Compound	Symmetry	Case	Functional	Remark	Result
Ca2ScPt4Si3	C222	neutral O interstitial, 30-atom cell	DFT (r2SCAN)	doubtful: the average over energy may be far from the value at the Fermi level itself, and can even change the other way	average DOS within approximately ±0.4 eV of the Fermi level 0.472 states/eV per atom
BaCa3Al8	R3m	-	DFT (r2SCAN)	-	unit-cell parameter a 5.743 angstrom; lattice parameter c 28.19 angstrom